First-principles data

Experiment gives unstrained MoB (β, Cmcm) a band gap of 0 eV (metallic, no gap).
Task: estimate the DFT-PBEsol result for orthorhombic molybdenum monoboride (+2.4% biaxial strain parallel to (100)).
Answer: calculated band gap 0.00 eV

Q: What does DFT-HSE06 give for GaLi2BSe4 [#82]?
A: The calculated band gap is 3.48 eV.

Q: What does DFT-HSE06 give for Al4P2AsSb [#160]?
A: The calculated band gap is 0.86 eV.

Q: What does r²SCAN+SOC give for ScY2AgC [#123]?
A: The calculated band gap is 0.00 eV.

Q: What does HSEsol give for MgAt2 [#137]?
A: The calculated band gap is 2.96 eV.

Q: What does MGGAC give for Ga5In2Sb7 [#160]?
A: The calculated band gap is 0.72 eV.

Task: estimate the DFT-HSE06 result for PtRhHfSi [#119] (constrained to the HfRhPtAl lattice).
Answer: calculated band gap 0.00 eV

Q: What does DFT-PBEsol give for AlZnPSe [#160]?
A: The calculated band gap is 1.98 eV.

Task: estimate the rVV10 result for Hg3Sb2I2 [P-1] (remark: doubtful: it relaxed to a cell whose proportions differ from the given one's by over 8%).
Answer: calculated band gap 0.00 eV

Task: estimate the DFT-HSE06 result for LiAgTe [#62].
Answer: calculated band gap 1.57 eV

Q: What does DD-PBE0 give for InGa3Te3S [P3m1] (at 1.5 GPa)?
A: The calculated band gap is 0.98 eV.

Q: What does BEEF-vdW give for La2CoGe [R3m]?
A: The calculated band gap is 0.00 eV.